DFT results

compound; symmetry; case; functional; remark; result
K4(H2P2O7)2·H2O; C2/c; native hydrogen interstitial, optimal growth conditions for forming the defect; r2SCAN with HSE06 band edges; -; "E_form at the VBM (q = +1) -2.31 eV; E_form at the VBM (q = -1) 5.99 eV"
Ag2CuSbS4; I-42m; (101) surface, ending in half a plane of Cu over S; r2SCAN; -; specific surface energy 0.32 J/m2
beta-B2O3; -; oxygen vacancy defect, Wyckoff 4a (0, 0.25, 0.93), at the chemical potential limit that most favors the defect; r2SCAN with HSE06 band edges; further charges may be stable; "E_form at the VBM (q = +2) -5.18 eV; E_form at the VBM (q = +1) -0.95 eV; E_form at the VBM (q = 0) 2.14 eV; E_form at the VBM (q = -1) 9.17 eV"
Be2SnSiAs4; I-4; Sn vacancy; r2SCAN with HSE06 band edges; further charges may be stable; "number of singly occupied orbitals in the +1 charge state 1; number of singly occupied orbitals in the 0 charge state 0.00; number of singly occupied orbitals in the -2 charge state 2; number of singly occupied orbitals in the -3 charge state 1"
kesterite Cu2ZnGeS4; I-4; zinc antisite on the copper site, Wyckoff 2a (0, 0, 0), at the chemical potential limit that most favors the defect; r2SCAN with HSE06 band edges; further charges may be stable; E_form at the VBM (q = +1) -0.34 eV
ThTi2O6; C2/c; (111) surface, ending in O over O and TiO2, from the bulk band edges; r2SCAN; -; ionisation energy 7.25 eV
Suzuki phase Na6CdCl8; -; hydrogen interstitial, optimal growth conditions for forming the defect; r2SCAN with HSE06 band edges; -; "E_form at the VBM (q = +1) -0.87 eV; E_form at the VBM (q = 0) 2.42 eV; E_form at the VBM (q = -1) 6.28 eV"
NaCl-type HoS; -; (110) face, top layer a half-occupied layer of HoS, then HoS; r2SCAN; -; work function 2.26 eV
Sr3Ti2O5F4; I4/mmm; (101) face, top layer F, then TiO and, on the other side, top layer F, then Sr; r2SCAN; -; "surface energy γ̄ (mean of top and bottom surfaces) 0.88 J/m2; azimuthally averaged mean surface stress (tensile > 0) 1.3 N/m"
copper gold fluoride CuAuF5; P-1; (010) face, top layer a half-occupied layer of Au, then F, from the bulk band edges; HSE06; -; ionisation energy 9.30 eV
4H-SiC; -; complex of phosphorus incorporated on the carbon sublattice and a silicon antisite on the carbon site; HSE06; -; "pair binding energy for (P_C–Si_C)•• from P_C• + Si_C• (> 0 is attractive) -0.24 eV; pair binding energy for (P_C–Si_C)• from P_C• + Si_C× (> 0 is attractive) -0.01 eV"
potassium manganese oxide KMnO4; Pnma; (100) face, top layer O, then Mn, 2 O and KO; r2SCAN; -; shift of the outer O atoms toward the vacuum, relative to the slab midplane 0.06 angstrom
ordered Ga0.25Al1.75O3; R-3; manganese incorporated on the gallium sublattice; HSE06; -; FWHM at 300 K of the luminescence from hole capture by a centre of charge -1 0.83 eV
CsKMo3O10; P-1; (010) surface, ending in K over O, from the bulk band edges; r2SCAN; -; ionisation energy 5.90 eV
lanthanum vanadium germanide LaVGe3; P6_3/mmc; (0001) face, top layer V, then LaGe3; r2SCAN; -; work function 3.32 eV
ZrO2; P21/c; Fe migration by the interstitial mechanism, monoclinic, charge 0, unpaired electrons: 2; HSE06; -; ΔE_m for migration in the (1 0 0) plane 2.26 eV
gamma-SeO2; -; (010) face, top layer a half-occupied layer of O, then Se (out of SeO), O (out of SeO), O, a half-occupied layer of O and Se; r2SCAN+rVV10; -; specific surface energy 0.57 J/m2
lead titanium oxide PbTi2O6; C2/m; (001) face, top layer O, then Pb, from the bulk band edges; HSE06; -; ionisation energy 7.91 eV
MgMoTeO6; P2_12_12; magnesium antisite on the tellurium site, optimal growth conditions for forming the defect; r2SCAN+rVV10 with HSE06 band edges; further charges may be stable; formation energy with the Fermi level at midgap 3.19 eV
MgxZn1−xTe (x = 0.756); F-43m; random substitutional alloy; r2SCAN+rVV10; -; cell volume per atom 32.0 A^3/atom
α-quartz SiO2; -; complex of fluorine incorporated on the oxygen sublattice and fluorine incorporated on the oxygen sublattice; HSE06; -; "total magnetic moment in charge state +2 0 Bohr magnetons; total magnetic moment in charge state 0 0 Bohr magnetons; total magnetic moment in charge state -2 0 Bohr magnetons"
copper tantalum telluride Cu3TaTe4; P-43m; magnesium incorporated on the copper sublattice; HSE06; -; "(+1/0) thermodynamic transition level above the valence band edge 1.25 eV; donor ionization energy (+1/0) 0.47 eV"
MgAl2SiN4; I-42m; magnesium vacancy defect; HSE06; further charges may be stable; "(−1/−2) thermodynamic transition level above the valence band edge 2.18 eV; (−1/−2) thermodynamic transition level below the conduction band edge 2.30 eV"
B20 PdAl; -; (110) face, top layer Al, then PdAl; r2SCAN; -; half the trace of the surface stress tensor (tensile positive) 1.4 N/m
Sr2Cu(AsO4)2; C2/m; (20-1) face, top layer Sr, then O, from the bulk band edges; r2SCAN; -; electron affinity χ 3.27 eV
stibnite Sb2S3; Pnma; (100) surface, ending in S over Sb; r2SCAN+rVV10; -; half the trace of the surface stress tensor (tensile positive) 0.1 N/m
SrBiS2F; P4/nmm; F on S's site, site 2c at 0.25 0.25 0.81; HSE06; "further charges may be stable; By its imaginary polar vibration the perfect crystal would distort at 0 K, and these numbers are for the undistorted form"; "(+1/0) thermodynamic transition level above the valence band edge 1.22 eV; donor ionization energy (+1/0) 0.00 eV"
β-MgSO4; -; native magnesium interstitial; r2SCAN with HSE06 band edges; further charges may be stable; "(+2/0) thermodynamic transition level above the valence band edge 4.45 eV; (+2/0) thermodynamic transition level below the conduction band edge 3.39 eV"
ordered Mg0.2Cd0.8Te; R3m; tellurium antisite on the cadmium site, Wyckoff 3a (0, 0, 0.4), at the chemical potential limit that most favors the defect; r2SCAN+rVV10 with HSE06 band edges; further charges may be stable; formation energy with the Fermi level at midgap 1.59 eV
magnesium molybdenum silicide MgMo2Si2; P4/mbm; (001) face, top layer a half-occupied layer of MgSi2, then 2 Mo; r2SCAN; -; work function 4.33 eV
chalcopyrite CdSiSb2; -; hydrogen interstitial, optimal growth conditions for forming the defect; r2SCAN+rVV10 with HSE06 band edges; -; formation energy with the Fermi level at midgap 1.42 eV
Mn-Co-Ga compound MnCoGa2; P4/mmm; (001) face, top layer a half-occupied layer of Mn, then Ga; r2SCAN; -; work function 3.79 eV